Computed values

## dehydrated amorphous SiO₂ with strained, exposed Si sites and 1.4 free OH/nm², C atom (bonded to 2 H and 2 C; C-C 1.51 to 1.52 Å) of intact adsorbed (benzene)(1,3-cyclohexadiene)ruthenium, coverage 0.69 per nm²
HSE06 ΔSCF on r2SCAN+rVV10 geometries results
remark: not checked against measurements; one small patch, and a learned potential made the glass; the surface is metastable, as it has a lower form
core-level C 1s binding-energy shift (relative to C bonded to 2 H and 2 C in gaseous Ru(C6H6)(chd)): 1.68 eV

## bare cubic TaN(100), distorted, C atom (bonded to 2 H, C and Zn, and to Ta of the surface; one of 2 alike) of intact adsorbed ZnEt2, coverage 0.65 per nm²
RPBE ΔSCF on r2SCAN+rVV10 geometries results
remark: not checked against measurements; the thin slab distorts; the surface is metastable, as it has a lower form; the slab is probably too thin, so it may be 0.4 eV off
core-level C 1s binding-energy shift (relative to C bonded to 2 H, C and Zn in gaseous ZnEt2, after adding the adsorbate-free surface's work function): -1.52 eV

## sapphire (Al₂O₃), substitutional Si on the Al site paired with substitutional C on the O site, charge -3, atom: C with 1 Si at 1.70 Å and 3 Al at 1.88 to 1.96 Å, part of the defect
PBEsol ΔSCF on r2SCAN geometries results
remark: such values missed their lab check; less sure, as charge may have moved towards the hole
C 1s binding energy minus that of carbon substituting for aluminum in charge state +1: -12.72 eV

## am-HfO₂ with a surface F concentration of 6.7 at./nm², C atom (bonded to 3 H and Si; one of 3 alike) of intact adsorbed SiHMe3, coverage 0.84 per nm²
PBEsol ΔSCF on r2SCAN+rVV10 geometries results
remark: not checked against measurements; one small patch, and a learned potential made the glass; the surface is metastable, as it has a lower form
core-level C 1s binding-energy shift (relative to C bonded to 3 H and Si in gaseous SiHMe3): -0.13 eV

## clean (010) face of orthorhombic NiSi (Pnma, shortest axis b), C atom (bonded to H, C and N, and to Ni of the surface) of intact adsorbed pyrrole, coverage 0.89 per nm²
PBEsol ΔSCF on r2SCAN+rVV10 geometries results
remark: not checked against measurements; the thin slab distorts; the surface is metastable, as it has a lower form
core-level C 1s binding-energy shift (relative to C bonded to H, N and C in gaseous pyrrole, after adding the adsorbate-free surface's work function): -0.58 eV

## am-Ta₂O₅ with a surface OH concentration of 4.7 per nm², C atom (in C6H17HfN2O; bonded to 3 H and N; one of 2 alike) of the adsorbed product of the step O-Hf(NEtMe)3* + H2O → O-Hf(NEtMe)2(OH)* + HNEtMe (earlier: Hf(NEtMe)4 binds at O-H and loses NEtMe as HNEtMe), coverage 0.79 per nm²
r2SCAN ΔSCF on r2SCAN+rVV10 geometries results
remark: not checked against measurements; one small patch, and a learned potential made the glass; the surface is metastable, as it has a lower form; the product may have lower forms
core-level C 1s binding-energy shift relative to C bonded to 3 H and N in gaseous Hf(NEtMe)4, a mean over 4 such atoms: -0.74 eV
initial-state component of the C 1s core-level shift (CLS) with respect to C bonded to 3 H and N in the free Hf(NEtMe)4 molecule, averaged over the 4 such atoms: -0.06 eV
ΔEFS for C 1s relative to C bonded to 3 H and N in gaseous Hf(NEtMe)4, mean of 4 such atoms: -0.68 eV

## In₂O₃(111) (bixbyite, clean surface), C atom (bonded to 3 H and N; one of 4 alike) of intact adsorbed SiMe2(NMe2)2, coverage 0.56 per nm²
HSE06 ΔSCF on r2SCAN+rVV10 geometries results
remark: not checked against measurements
C 1s core-level shift with respect to C bound to 3 H and N in gaseous bis(dimethylamino)dimethylsilane: 0.53 eV

## clean Cu(111) surface, C atom (bonded to 3 H and C) of intact adsorbed AlH3(NEtMe2), coverage 1.14 per nm²
r2SCAN ΔSCF on r2SCAN+rVV10 geometries results
remark: not checked against measurements; at best metastable, as a reacted form is lower; the hole is probably overscreened in this small cell; a charge-transfer final state, so the main line may lie higher
core-level C 1s binding-energy shift (relative to C bonded to 3 H and C in gaseous AlH3(NEtMe2), after adding the adsorbate-free surface's work function): -0.07 eV
final-state (screening) part of the C 1s shift (relative to C bonded to 3 H and C in gaseous AlH3(NEtMe2), after adding the adsorbate-free surface's work function): -1.41 eV

## adsorbate-free (100) surface of Si₀.₅Ge₀.₅ with p(2×2)-ordered tilted dimers, C atom (bonded to 3 H and N; one of 4 alike) of intact adsorbed SiMe2(NMe2)2, coverage 0.82 per nm²
HSE06 ΔSCF on r2SCAN+rVV10 geometries results
remark: not checked against measurements; one random arrangement of the alloy; at best metastable, as a reacted form is lower
C 1s core-level shift with respect to C bound to 3 H and N in gaseous bis(dimethylamino)dimethylsilane: 0.78 eV

## (0001) surface of β-Si₃N₄ with NH₂ and NH coverages of 6.0 and 6.0 nm⁻², C atom (in C5H4F3O2, which has no bond to the surface; bonded to 3 H and C) of reacted trifluoroacetylacetone (enol) (split into C5H4F3O2 (with no bond to the surface) and H (on N)), coverage 0.67 per nm²
HSE06 ΔSCF on r2SCAN+rVV10 geometries results
remark: not checked against measurements; other products may be lower
core-level C 1s binding-energy shift (relative to C bonded to 3 H and C in gaseous Htfac): -2.61 eV

## clean Si-Co-Si trilayer-terminated CoSi₂(111), C atom (in C4CoO4; bonded to O and Co, and to Co and Si of the surface) of reacted Co2(CO)8 (split into 2 × C4CoO4 (on Co and Si)), coverage 0.91 per nm²
PBEsol ΔSCF on r2SCAN+rVV10 geometries results
remark: not checked against measurements; other products may be lower
core-level C 1s binding-energy shift (relative to C bonded to O and Co in gaseous Co2(CO)8, a mean over 6 such atoms, after adding the adsorbate-free surface's work function): -2.94 eV

## bare GaN(10-10), C atom (in C5HF6O2; bonded to H and 2 C) of reacted hexafluoroacetylacetone (enol) (split into C5HF6O2 (on Ga and N) and H (on N)), coverage 1.01 per nm²
PBEsol ΔSCF on r2SCAN+rVV10 geometries results
remark: not checked against measurements; other products may be lower
C 1s binding energy minus that of C attached to H and 2 C in gas-phase hexafluoroacetylacetone: -2.33 eV

## beta-Ga₂O₃ (010) (clean surface), C atom (in C4H10AlO; bonded to 3 H and C; 2.6 Å above the adsorbate-free surface's top heavy atom) of reacted AlMe2(OiPr) (split into C4H10AlO (on Ga and O) and CH3 (on Ga)), coverage 0.73 per nm²
HSE06 ΔSCF on r2SCAN+rVV10 geometries results
remark: not checked against measurements; the surface is metastable, as it has a lower form; other products may be lower
C 1s binding energy shift relative to C bonded to 3 H and C in gas-phase AlMe2(OiPr): 0.03 eV

## Si(100)(2×1) with 0.5 ML OH and 0.5 ML H paired on each dimer, with OH confined to one side of the row, C atom (in a molecule with no bond to the surface; bonded to 2 H, O and C) of intact adsorbed SiMe3(OEt), coverage 0.85 per nm²
PBEsol ΔSCF on r2SCAN+rVV10 geometries results
remark: not checked against measurements; the surface is metastable, as it has a lower form
core-level C 1s binding-energy shift (relative to C bonded to 2 H, O and C in gaseous SiMe3(OEt)): -0.30 eV

## clean W(110) surface, C atom (bonded to H and 2 C, and to 2 W of the surface; one of 3 alike) of intact adsorbed HfCp(NMe2)3, coverage 0.88 per nm²
PBEsol ΔSCF on r2SCAN+rVV10 geometries results
remark: not checked against measurements; partly dissociated, with a bond stretched by over 18%
core-level C 1s binding-energy shift (relative to C bonded to H, 2 C and Hf in gaseous HfCp(NMe2)3, after adding the adsorbate-free surface's work function): -0.72 eV

## clean Mo(110) surface, C atom (bonded to H and 2 C, and to Mo of the surface; C-C 1.46 to 1.47 Å, C-surface Mo 2.45 Å) of intact adsorbed (benzene)(1,3-cyclohexadiene)ruthenium, coverage 0.89 per nm²
r2SCAN ΔSCF on r2SCAN+rVV10 geometries results
remark: not checked against measurements; partly dissociated, with a bond stretched by over 18%
core-level C 1s binding-energy shift (relative to C bonded to H, 2 C and Ru in gaseous Ru(C6H6)(chd), a mean over 6 such atoms, after adding the adsorbate-free surface's work function): -1.28 eV
initial-state part of the C 1s shift (relative to C bonded to H, 2 C and Ru in gaseous Ru(C6H6)(chd), a mean over 6 such atoms, after adding the adsorbate-free surface's work function): 1.24 eV
final-state (screening) part of the C 1s shift (relative to C bonded to H, 2 C and Ru in gaseous Ru(C6H6)(chd), a mean over 6 such atoms, after adding the adsorbate-free surface's work function): -2.52 eV

## bare TiN(100), C atom (in C4H10AlO; bonded to H, O and 2 C) of the adsorbed product of the step AlMe2(OiPr) → AlMe(OiPr)* + Me*, coverage 0.86 per nm²
PBEsol ΔSCF on r2SCAN+rVV10 geometries results
remark: not checked against measurements; the program warned about the relaxation's electronic state; the product may have lower forms; the hole is probably overscreened in this small cell
core-level C 1s binding-energy shift (relative to C bonded to H, O and 2 C in gaseous AlMe2(OiPr), after adding the adsorbate-free surface's work function): -1.60 eV

## hydroxylated anatase TiO₂(001) at a terminal OH coverage of 4.7 nm⁻², C atom (in C7H20NSi, which has no bond to the surface; bonded to 3 H and C; 4.3 Å above the adsorbate-free surface's top heavy atom) of reacted SiMe3(NEt2) (turned into C7H20NSi (with H from the slab, with no bond to the surface)), coverage 0.78 per nm²
HSE06 ΔSCF on r2SCAN+rVV10 geometries results
remark: not checked against measurements; the real surface's full reconstruction is left out; other products may be lower
core-level C 1s binding-energy shift (relative to C bonded to 3 H and C in gaseous SiMe3(NEt2)): 1.51 eV

## clean Pt(111) surface, C atom (in C2H6Si; bonded to 3 H and Si; one of 2 alike) of the adsorbed product of the step SiMe3* → SiMe2* + Me* (earlier: SiMe3(NMe2) dissociates at its bond to NMe2), coverage 0.94 per nm²
r2SCAN ΔSCF on r2SCAN+rVV10 geometries results
remark: not checked against measurements; the program warned about the relaxation's electronic state; the product may have lower forms
core-level C 1s binding-energy shift (relative to C bonded to 3 H and Si in gaseous SiMe3(NMe2), after adding the adsorbate-free surface's work function): -0.43 eV
initial-state contribution to ΔEB(C 1s), referred to the vacuum level by adding the adsorbate-free slab's work function, relative to the C site with one Si and 3 H neighbors in (CH3)3SiN(CH3)2(g): 1.77 eV
C 1s final-state shift relative to C bonded to 3 H and Si in gas-phase DMATMS (vacuum-referenced by adding the adsorbate-free surface's work function): -2.20 eV

## clean Rh(111) surface, C atom (bonded to 3 H and C; one of 2 alike) of intact adsorbed iPrOH, coverage 1.01 per nm²
PBEsol ΔSCF on r2SCAN+rVV10 geometries results
remark: not checked against measurements
core-level C 1s binding-energy shift (relative to C bonded to 3 H and C in gaseous iPrOH, a mean over 2 such atoms, after adding the adsorbate-free surface's work function): -1.00 eV

## AlN(0001) with a 3:4 ratio of adsorbed F to top-layer Al, C atom (bonded to 3 H and Ga, and to Al of the surface; C-Ga 2.10 Å, C-surface Al 2.08 Å) of intact adsorbed GaMe3, coverage 1.00 per nm²
HSE06 ΔSCF on r2SCAN+rVV10 geometries results
remark: not checked against measurements; the slab has an unscreened polarization field; at best metastable, as a reacted form is lower; a bond of the surface opens
C 1s core-level shift (CLS) referenced to C with 3 H and one Ga as bonded neighbors in the free TMGa molecule: 0.25 eV

## h-BN in P63/mmc, Al on B's site next to C on B's site, at the measured lattice, charge +1, atom: C with 3 N at 1.33 to 1.39 Å, part of the defect
r2SCAN ΔSCF results
remark: such values missed their lab check
C 1s binding energy minus that of carbon substituting for nitrogen in charge state -1: 9.94 eV
C 1s BE shift due to initial-state effects, relative to the C-on-N defect at q = -1: 9.85 eV
final-state component of the C 1s CLS (vs. C_N with q = -1): 0.09 eV

## C in Fd3̄m, no. 227, substitutional N dopant paired with a substitutional Ge dopant, charge +1, atom: C with 1 N at 1.52 Å and 3 C at 1.52 to 1.56 Å, 1.5 Å from the defect
r2SCAN ΔSCF results
remark: such values missed their lab check; one k-point can split like atoms by about 0.3 eV
C 1s XPS chemical shift relative to the defect-free host: 2.21 eV
initial-state term of ΔEB(C 1s) (defective minus perfect crystal): 2.25 eV
final-state contribution to the C 1s core-level shift relative to the perfect crystal: -0.04 eV

## 4H-SiC, F at an interstitial site paired with substitutional Sc on the Si site, 4H polytype, charge -2, on the Si site with 4 C at 1.88 to 1.89 Å, atom: C with 3 Si at 1.77 to 1.87 Å, 1 Sc at 2.15 Å and 1 F at 2.25 Å, 2.1 Å from the defect
r2SCAN ΔSCF results
remark: such values missed their lab check
ΔEB(C 1s) relative to the same site in the perfect lattice: -2.18 eV
C 1s binding energy minus its site-averaged value in the defect-free lattice: -2.21 eV
C 1s initial-state CLS vs. the equivalent site in defect-free bulk: -2.09 eV
screening contribution to the C 1s binding-energy shift with respect to the corresponding site in the pristine crystal: -0.09 eV